Computed values

Compound & Symmetry & System & Method & Remark & Result \\
\hline
aqueous species Sc(H₃SiO₄)(H₂O)₅²⁺ & - & octahedral, singlet, ligand bound by 1 O, protonated at O ×3; ligand, in any protonation state: silicate & ωB97M-V/SMD//B3LYP-D4 with no outer waters & - & intrinsic atomic orbital charge on Sc 1.48 e; intrinsic atomic orbital charge on the H3SiO4 ligand -0.45 e; mean intrinsic atomic orbital charge per water ligand 0.20 e; intrinsic atomic orbital charge on the most positive H 0.449 e \\
WN & Pm-3m & Al on W's site & r2SCAN & - & Bader charge of Al 2.38 e; magnetic moment of Al 0.0 μB; relaxation volume -2.7 Å³; shortest Al-N distance 2.02 Å \\
Al bearing 3 CH₃CH(CH₂)CH₃ ligands, adsorbed on the mixed Al–Ni-terminated (110) facet of NiAl & - & - & RPBE//rev-vdW-DF2 & the same calculation in rev-vdW-DF2 missed its lab check; some starts fell apart, so it may be short-lived & adsorption energy (negative if bound) 0.62 eV; formation energy (against Al(s), CH4(g) and H2(g)) 10.27 eV \\
amorphous In-Ga-Zn-O (In:Ga:Zn = 4:1:1) & - & O atom (bonded to 4 In; 2.89 Å from the defect) at an O vacancy holding two H (charge 0; as two H on metals; the missing O was bonded to 3 In and 1 Zn; nearest metals In at 2.1 Å, In at 2.1 Å, In at 2.1 Å, In at 3.3 Å and In at 3.8 Å) & LAK on r²SCAN geometries & such values missed their lab check; a learned potential made the glass; includes a lasting rearrangement of the glass & quadrupole coupling C_Q of ¹⁷O 1.76 MHz \\
single Sb adatom on a free-standing pristine 1T-ZrS₂ monolayer & - & - & HSE06+rVV10 on r²SCAN+rVV10 geometries & not checked against measurements & barrier to pass through the sheet from where it lands 2.73 eV \\
free pair of neutral helium and titanium atoms & - & lowest electronic state found, head-on collision, by centre-of-mass energy & scalar-relativistic r²SCAN & not checked against measurements; r2SCAN's free Ti atom has a configuration that isn't the lowest in CCSD(T) & distance of closest approach (at 1 eV) 1.565 Å; distance of closest approach (at 3 eV) 1.336 Å; distance of closest approach (at 10 eV) 1.077 Å; distance of closest approach (at 30 eV) 0.816 Å; distance of closest approach (at 100 eV) 0.548 Å \\
initially bare Al(111), after adsorbing 3.6 N per nm² & - & reaction NH3(g) → N(surface) + 3/2 H2(g), 0.83 nm² cell & rev-vdW-DF2//r²SCAN+rVV10 & r2SCAN+rVV10 missed its lab check; a rebuilt layer, which a real surface needn't reach & mean reaction energy (from zero up to this coverage) -0.72 eV \\
bond cleavage in CH₂CHC* yielding CHCHC* + H* on ε-TaN(10-11) terminated by N atoms & - & - & rev-vdW-DF2 & this method missed its lab check & activation barrier from the adsorbed reactant 1.18 eV \\